First-principles data

## added Rh atom in a-Ga₂O₃, Fermi level at mid-gap
r2SCAN+rVV10 on r2SCAN geometries results
remark: not checked against measurements; a learned potential made the glass
most stable charge state: 2 e

## monoclinic (P21/c) Hf0.25Zr0.75O2 with Si on 6.25% of the cation sites, stress-free, one quasi-random Zr23Hf7Si2O64 cell
HSE06 on r2SCAN+rVV10 geometries results
remark: not checked against measurements; a more distorted form of the stress-free polar phase is lower
highest occupied level relative to that of the polar Pca2_1 phase, aligned at the anions: -0.01 eV
CBO with respect to the polar Pca21 phase, aligned at the anions: -0.11 eV

## Ge(001)-(2×1):Cl, neutral Te atom on Ge's site, 1.28 nm² cell
r2SCAN+rVV10 results
average Te–host bond length, ninth atomic layer: 2.73 Å
mean Te–host bond length in the top atomic layer, without that site's Cl: 2.71 Å

## cubic SrTiO3 (Pm-3m), Sc on Sr's site, in the growth that favours it most, with chemical potentials relative to the elements of -3.19 eV for Sc and -2.83 eV for Sr
r2SCAN with HSE06 band edges results
remark: not checked against measurements
formation energy at the VBM for charge state +1: -2.16 eV
defect formation energy at mid-gap: -0.49 eV

## amorphous In-Zn oxide (In:Zn = 1:5), Zn atom (bonded to 4 O at 1.94 to 2.06 Å), defect-free, quenched sample 3
r2SCAN with semicore states results
remark: such values missed their lab check; a learned potential made the glass
⁶⁷Zn C_Q: 20.2 MHz

## AlSb (F4̄3m), interstitial Cu at the Sb core of the 30° Shockley partial, Burgers vector 1/6⟨112⟩, line along ⟨110⟩, glide plane (111), core structure: glide set, with its core atoms paired along the line, one defect per 17.5 Å of line
DFT (r2SCAN) results
remark: this method missed its lab check in Si; the clean core has a lower form, which was corrected for; includes the potential of a charged line, which depends on the cell
binding energy to the dislocation (positive = attractive) for a mid-gap Fermi level, charge state -1 at the core and +1 in the bulk: 1.34 eV
binding energy to the dislocation in charge state +1 (positive = attractive): 0.04 eV
binding energy to the dislocation in charge state -1 (positive = attractive): 1.90 eV

## diamond cubic Si (Fd3̄m), defect pair of a substitutional carbon impurity and the nitrogen interstitial, net spin 1 μB at charge 0 and 0 μB at charge -1
DD-r2SCAN + one-dimensional multiphonon theory with HSE06 coupling results
remark: such values missed their lab check badly, and real capture can be far faster
σn (direct multiphonon, 300 K, q = 0): 3.6e-14 cm²

## InAlP₂ (space group P-4m2) in which Cd replaces 6.25% of the Al atoms (6.8×10²⁰ cm⁻³), ordered alloy, periodic array of neutral dopants, at the undoped r2SCAN lattice, no spin-orbit coupling
DFT (r2SCAN) results
remark: not checked against measurements
EV − EF: 0.165 eV
Fermi level position below the conduction band minimum: 2.073 eV

## gaseous Hf(OMe)4(SMe2), name: (dimethyl sulfide)tetramethoxohafnium
PBE0-D3(BJ)//ωB97X-D3(BJ) results
remark: not checked against measurements
IE_v: 8.43 eV
IE_ad: 7.71 eV
adiabatic electron affinity for forming the anion as weakly bound fragments: 0.04 eV
vertical detachment energy (VDE) of the anion as a loosely bound fragment complex: 3.63 eV

## bulk solid phase of InF₃ (R-3c), etch reaction InF3(s) + DME(g) → InF3(DME)(g) (DME = 1,2-dimethoxyethane)
HSE06-D3(BJ)//r2SCAN+rVV10 results
remark: only r2SCAN+rVV10 has a lab check's verdict
ΔE_rxn per atom removed (overall reaction): 1.77 eV

## unsupported (0001) nanosheet of 7 cation layers taken from the wurtzite polymorph of AlN (P6_3mc), 2×2 cell, with 3 × (OH⁻ added on the positive face and H⁺ added on the negative face), doped with 1 Lu for Al per 33 Å² cell, dopants in the outermost cation layer at the polarization's positive face
one-shot HSE06 on r2SCAN+rVV10 orbitals and geometries results
remark: not checked against measurements; includes a lasting rearrangement of the host
solution energy (taking up rock-salt LuN and giving off wurtzite AlN): -1.074 eV per Lu

## MoN (Pnma), migration of the lithium interstitial, axes b < c < a
optB86b-vdW on r2SCAN geometries results
remark: not checked against measurements; the perfect host can distort, which makes this less sure
migration barrier Em (∥ [010]): 2.84 eV
upper bound on the migration barrier for three-dimensional diffusion: 3.44 eV
formation energy of the highest transition state for Li migration, referenced to bulk Li: 5.39 eV

## amorphous InZnO_x (In/Zn = 5/1), O atom (neighbours In at 2.00 Å (which has 4 O), In at 2.03 Å (5 O), In at 2.19 Å (5 O); 3.04 Å from the defect) at an O vacancy (charge +2; the missing O was bonded to 1 In and 2 Zn; nearest metals In at 2.4 Å, Zn at 2.4 Å, Zn at 2.7 Å, In at 3.6 Å and In at 3.7 Å), 1 eV broadening, energy scale calibrated to ZnO's measured peak
r2SCAN with a full core hole results
remark: such values missed their lab check; a learned potential made the glass
O K-edge XANES onset energy at σ = 0.25 Mb: 530.63 eV
absorption-weighted mean photon energy ⟨E⟩ at the O K edge from 528 to 548 eV: 538.33 eV
location of the 1st of 4 maxima in the O K-edge absorption cross-section: 533.7 eV
O K-edge XAS peak position (peak 2 of 4): 535.0 eV
E_peak (O K-edge absorption, peak 3 of 4): 538.3 eV
energy position of peak 4 of 4 in the O K-edge X-ray absorption near-edge structure: 545.7 eV

## Si₂H₆* → SiH₃SiH₂* + H* on the Ni-terminated (100) surface of δ-Ni₂Si (b < a < c setting) with 5.7 CO/nm² preadsorbed, 1.05 nm² cell
harmonic transition-state theory on r2SCAN+rVV10//rev-vdW-DF2 results
remark: the same calculation in rev-vdW-DF2 missed its lab check on clean surfaces' barriers; the layer rearranges into a higher form than its reference, and a lower one may exist
log₁₀(k_−1/s⁻¹), reverse step, per site with θ = 1 for each reacting adsorbate, T = 300 °C: 9.0

## oxidised Ti nitride surface cluster Ti(OH)₃-NHTi(OH)₃, first transition state of aqueous Ti-N bond cleavage by H₃PO₄, 3 further explicit waters, etchant at 1 mol/L, a path on which the metal first binds the new group; at this point: Ti-O forms
B3LYP-D4/C-PCM results
magnitude of the imaginary vibrational frequency: 64 1/cm
Ti-O distance (forming bond): 2.793 Å
∠(incoming group···central atom–leaving group): 85 degrees

## c-BN, defect pair of oxygen at the nitrogen position and the hydrogen interstitial, charge +1, spin 1/2, about C3v symmetry, nucleus: N with 4 B at 1.52 to 1.58 Å, 3.26 Å from the atom with the most spin, mean of 3 alike
r2SCAN on HSE06 geometries results
remark: this charge is never the stable one; in a test radical the isotropic part was over 25% off the all-electron value
isotropic ¹⁴N hfcc: 0.62 MHz
¹⁴N anisotropic hyperfine constant b (A∥ = a + 2b): 0.28 MHz

## α-Al₂O₃(0001) chlorinated to 5.1 terminal Cl and 5.1 bridging OH per nm², Al atom (in C4H10AlO; bonded to O and C, and to 3 O of the surface) of the adsorbed product of the step O-H* + AlMe2(OiPr) → O-AlMe(OiPr)* + CH4, coverage 0.73 per nm²
PBEsol ΔSCF on r2SCAN+rVV10 geometries results
remark: its lab check passed, but had no case like this; its calibration, in a metal, may not carry over; the product may have lower forms
Al 2p3/2 BE (vs. E_vac of the adsorbate-free surface, one-point calibration to experiment): 80.90 eV

## O(2×2)/Ru(0001) surface with hcp-site O at 1/4 ML coverage, surface Ru atom (bonded to 9 Ru, and to Cl of the adsorbate; 1.2 Å below the adsorbate-free surface's top heavy atom; one of 2 alike) beside intact adsorbed NbCl5, coverage 0.99 per nm²
r2SCAN on r2SCAN+rVV10 geometries results
atoms-in-molecules (AIM) charge on Ru in the ground state: 0.11 e
Ru Bader charge (core-hole state, incl. hole charge): -0.19 e

## breaking of the Zr-O bond in a cluster model of ZrO₂, Zr(OH)₃-OZr(OH)₃, on reaction with H₃PO₄ in the aqueous phase, no further explicit waters, etchant at 1 mol/L, a path on which the metal first binds the new group
LC-ωPBE-D3(BJ)/SMD//B3LYP-D4 results
remark: this method missed its lab check; the change with temperature is unreliable; the metal has fewer neighbors than in many solids, so may react far more easily than its film; the metal may hold too few waters; ωB97M-V's barriers on metals are below measured ones; forms with a further bridge, which can be much lower, were left out
log₁₀(k_TST/s⁻¹) per bond (80 °C, [etchant] = 1 M): 4.7
log₁₀(k_TST/s⁻¹) per bond (160 °C, [etchant] = 1 M): 6.2

## diffusion of the N vacancy along the Σ13 (510)[001] symmetric tilt grain boundary in rock-salt TiN
DFT (r2SCAN) results
remark: not checked against measurements
[001] migration barrier: 1.63 eV
[15̄0] migration barrier: 3.07 eV
lowest-direction migration energy relative to bulk: -2.15 eV
migration barrier in the easiest direction minus the bulk's, plus the segregation energy: -2.24 eV

## first transition state in the aqueous cleavage of the Si-H bond of SiH-H on an edge of a ten-atom cage cut from silicon and capped with H, as on a (100) face (a cluster model of silicon) by OH⁻ with N(CH3)4⁺, 3 further explicit waters, etchant at 1 mol/L, its parts already together, associative path; at this point: Si-O forms
B3LYP-D4/C-PCM results
length of the Si–H bond to the leaving group: 1.531 Å
magnitude of the imaginary vibrational frequency: 92 1/cm
Si-O distance (forming bond): 2.366 Å
∠(incoming group···central atom–leaving group): 173 degrees

## single Ti atom adsorbed at the B step edge (triangular microfacet) of Rh(111)
transition-state theory on r2SCAN+rVV10 with PBEsol's prefactor results
remark: this method missed its lab check on barriers; the slab's magnetism may be an artefact
step-down hop rate per path at 25 °C: 0.025 s⁻¹
step-down hop rate per path at 100 °C: 17 s⁻¹
step-down hop rate per path at 250 °C: 27000 s⁻¹
step-down hop rate per path at 400 °C: 1.6e+06 s⁻¹

## cassiterite (SnO₂), scandium at the tin position, charge 0, spin 1/2, about Cs symmetry, nucleus: Sn with 6 O at 2.00 to 2.16 Å, 2.16 Å from the atom with the most spin
hybrid DFT (HSE06) results
remark: the isotropic part lacks core polarization
tin-119 hyperfine tensor eigenvalue with the smallest absolute value: 111 MHz
A(¹¹⁹Sn) principal value (middle in magnitude): 115 MHz
largest-magnitude ¹¹⁹Sn A-tensor principal component: 127 MHz

## Ge at the Σ5 (001) twist GB in fcc Ir, one solute atom per 0.74 nm²
DFT (r2SCAN) results
remark: not checked against measurements
segregation energy to the free surface, referenced to a substitutional solute in bulk Ir, most favourable site on either fracture surface (negative favours segregation): -2.75 eV

## amorphous SiO₂ with 4.1 × 10¹⁴ OH groups/cm², reaction O-H* + O-La(OH)2* → (O)2La(OH)* + H2O (condensation; following O-H* + LaCp3 → O-La(C5H5)2* + CpH and then O-La(C5H5)2* + H2O → O-La(C5H5)(OH)* + CpH and then O-La(C5H5)(OH)* + H2O → O-La(OH)2* + CpH; the grafted La is bonded to two O and three OH of the surface), 1.45 nm² cell
r2SCAN+rVV10 results
remark: one patch of a glass that a learned potential made; other bonds change too
change in outward dipole moment per cell from the initial surface to the transition state: 0.16 e Å
vacuum-referenced highest occupied level of the reacted slab once any volatile product has desorbed: -7.07 eV
position of the reacted slab's lowest empty electronic state relative to E_vac after release of any product gas: -1.57 eV
reaction-induced change in the cell's outward surface dipole, with any gaseous byproduct removed, relative to the surface before the step: 0.25 e Å

## galena (PbS) (Fm3̄m), bismuth at the lead position, with the pure elements as reservoirs
r2SCAN+rVV10 with HSE06 band edges results
remark: not checked against measurements
defect formation energy at mid-gap: 0.60 eV
q minimizing the formation energy E_f(q) at EF = Eg/2 above the VBM: 1 e

## zinc-blende InP, defect pair of cadmium at the indium position and cadmium at the indium position, charge -1, spin 1/2, about C2v symmetry, nucleus: In with 4 P at 2.55 to 2.57 Å, 6.4 Å from the atom with the most spin, mean of 2 alike
DD-PBE0 on HSE06 geometries results
remark: probably depends on the cell's size
net spin within the atom's Voronoi cell: 0.007 electrons

## second transition state in Si-O bond breaking of Si(OH)₃-OSiH₃ (a SiO₂ cluster) by H₃O⁺-driven acid hydrolysis in water, 6 further explicit waters, etchant at 1 mol/L, associative path; at this point: Si-O breaks and 2 H transfers
ωB97M-V/SMD//B3LYP-D4 results
Si(central)–O(leaving) Wiberg index: 0.36
charge of the central Si in Knizia's intrinsic atomic orbital scheme: 1.89 e
intrinsic atomic orbital (IAO) charge of the departing oxygen: -0.85 e

## HfO₂ (Pca2₁), zirconium at the hafnium position, net spin 0 μB at charge 0 and 1 μB at charge -1
DFT (r2SCAN) results
remark: such values missed their lab check
reorganization energy in charge state 0, from the optimized geometry of charge state -1: 0.89 eV
electron–phonon coupling strength (Huang–Rhys factor) in charge state 0, from the geometry of charge state -1: 20
effective mode energy in charge state 0, one-dimensional 0/-1 configuration coordinate: 36 meV
effective mode energy in charge state -1, one-dimensional 0/-1 configuration coordinate: 29 meV
FWHM at 0 K of the luminescence from hole capture by a centre of charge -1: 0.53 eV

## Al₂O₃/GaN(0001), Ga vacancy (charge +3; 4.2 Å into the GaN from the interface at the N face (000-1) of GaN; nearest its centre are N at 0.7 Å, N at 1.6 Å and N at 1.7 Å) in a stack
PBEsol on HSE06 geometries results
remark: atoms' shifts narrowly missed their lab check; one small model of the interface; the glass has partly ordered; atoms move off their sites
defect-induced initial-state Ga 2p binding-energy shift for one atom 3.4 Å from the defect center (lower-valued of 2 site types at that distance): 1.14 eV
change in Ga 2p binding energy on introducing the defect (initial-state model, 2-atom average for the higher-valued of 2 kinds of site 3.4 Å from the defect centre): 1.52 eV
initial-state Ga 2p XPS shift produced by the defect at a single atomic site 3.5 Å from its center: 1.67 eV

## wurtzite AlN (P6₃mc), technetium at the aluminum position, charge -1, spin 5/2, about C3v symmetry, nucleus: N with 3 Al at 1.84 to 1.85 Å and 1 Tc at 2.14 Å, 2.14 Å from the atom with the most spin
PBEsol on HSE06 geometries results
isotropic ¹⁴N hfcc: 0.96 MHz
¹⁴N anisotropic hyperfine constant b (A∥ = a + 2b): 0.00 MHz
¹⁴N nuclear quadrupole coupling constant: 0.49 MHz
net spin within the atom's Voronoi cell: 0.196 electrons

## the aqueous cleavage of the Hf-O bond of Hf(OH)3-OHf(OH)3 (a cluster model of HfO2) by OH⁻, 4 further explicit waters, etchant at 1 mol/L, hydrolysis
ωB97M-V/SMD//B3LYP-D4 results
remark: this method missed its lab check; includes the metal's uptake of water; the metal may hold too few waters; forms with a further bridge, which can be much lower, were left out
electronic energy change on forming the reactant complex from the isolated reactants: -236.4 kJ/mol
Eel(TS) − ΣE_el(isolated reactants) for Hf–O cleavage: -186.2 kJ/mol
ΔE_elec of the product complex vs. separated reactants: -209.4 kJ/mol